Calculated properties

Formula  Case  Theory  Remark  Result
Si_3≡C• defect near the interface of SiO2 on the polar faces of 4H-SiC  0.8 Å into the 4H-SiC from interface 2, the C face, (000-1), of 4H-SiC against SiO2, total charge 0, reaction: C-H + NH3 → C-NH2 + H2  r²SCAN + harmonic transition-state theory  one path at one site in one model; only H's modes are counted, with one too many at the saddle; no tunnelling; not checked against measurements  forward-rate isotope ratio, H over D, at T = 125 °C 2.2; forward-rate isotope ratio, H over D, at T = 400 °C 1.5; reverse H/D kinetic isotope effect at 125 °C 0.5; reverse H/D kinetic isotope effect at 400 °C 0.8
silicon dangling bond with two O back-bonds and one Si back-bond near the SiO2/Si(111) interface  1.4 Å into the amorphous SiO2 from interface 1, total charge +1, reaction: Si-H + H in a bond of the channel → bare Si + H2  r²SCAN + harmonic transition-state theory  one path at one site in one model; the reactants have a lower arrangement; only H's modes are counted; no tunnelling; the same calculation in HSE06 missed its lab check  forward-rate isotope ratio, H over D, at T = 125 °C 3.4; forward-rate isotope ratio, H over D, at T = 400 °C 2.1
undercoordinated In with one dangling bond, two bonds to As and one to O near the interface of Al2O3-capped, In-terminated InAs(001)  0.7 Å into the InAs from interface 2, the lower cation-terminated (001) face of InAs against Al2O3, total charge +1, reaction: In-H + H in a bond of the channel → bare In + H2  r²SCAN + harmonic transition-state theory  one path at one site in one model; only H's modes are counted; no tunnelling; not checked against measurements  forward-rate isotope ratio, H over D, at T = 125 °C 2.3; forward-rate isotope ratio, H over D, at T = 400 °C 1.8; reverse H/D kinetic isotope effect at 125 °C 4.0; reverse H/D kinetic isotope effect at 400 °C 2.6